Simulation summary

compound, symmetry, method, result
La4AuZn3, P4/mmm, r2SCAN, calculated band gap with SOC 0.00 eV
CaHClF2, P21/m, r²SCAN shifted to the HSE06 gap, static refractive index n(0) 1.64; electronic part of the relative permittivity (εel) 2.68; index of refraction at 589 nm 1.65; long-wavelength Δn 0.063; Δn(589 nm) 0.066; νd 60
MnAuF6, C2/c, r²SCAN+U shifted to the HSE06 gap, refractive index n along [010] at λ = 589 nm 1.85; refractive index at 589 nm in a direction 46° from the a axis 1.96; refractive index at 589 nm at 42° to the c axis 2.67
MnZn15, P-6m2, r2SCAN, minimum Mn–Zn interatomic distance 2.66 Å; closest Zn–Zn contact distance 2.66 Å